Pt$_7$Al$_3$ in C2/m, No. 12 / r²SCAN / resistivity times mean free path along worst axis 24.7 ×10⁻¹⁶ Ω m²
NpIrAl$_4$Si$_2$ in P4/mmm, No. 123 / r²SCAN / resistivity times mean free path along worst axis 40.4 ×10⁻¹⁶ Ω m²
La$_2$HfFe$_9$ in R$\bar{3}$m, No. 166 / r²SCAN / resistivity times mean free path along worst axis 21.6 ×10⁻¹⁶ Ω m² / spin polarisation of current 9 %
Ba$_3$Pt$_3$Zn in C2/m, No. 12 / r²SCAN / resistivity times mean free path along worst axis 71.1 ×10⁻¹⁶ Ω m²
YNiZnGa$_2$ in I$\bar{4}$m2, No. 119 / r²SCAN / resistivity times mean free path along worst axis 10.8 ×10⁻¹⁶ Ω m²
RhAl$_4$ in C2/c, No. 15 / r²SCAN / resistivity times mean free path along worst axis 35.9 ×10⁻¹⁶ Ω m²
La$_3$PtIn in C2/m, No. 12 / r²SCAN / resistivity times mean free path along worst axis 36.4 ×10⁻¹⁶ Ω m²
LaPdAuSi$_2$ in I$\bar{4}$m2, No. 119 / r²SCAN / resistivity times mean free path along worst axis 16.3 ×10⁻¹⁶ Ω m²